RuSi in Pm-3m, #221, pure shear stress on the (001) plane in the [100] direction by r²SCAN (remark: past the first instability in r2SCAN) -> minimum phonon frequency over q-points commensurate with a small supercell at a shear strain of 14% (excluding acoustic modes at Γ, imaginary given as negative) -3.56 THz, minimum phonon frequency over q-points commensurate with a small supercell at a shear strain of 17.5% (excluding acoustic modes at Γ, imaginary given as negative) -5.05 THz, minimum phonon frequency over q-points commensurate with a small supercell at a shear strain of 28% (excluding acoustic modes at Γ, imaginary given as negative) -7.38 THz
AlAs in F-43m, #216, under uniaxial compression along [100], all other stress components relaxed by r²SCAN -> lowest normal-mode frequency of a small supercell at 24% compression strain (center-of-mass translations omitted, negative for an unstable mode) 2.21 THz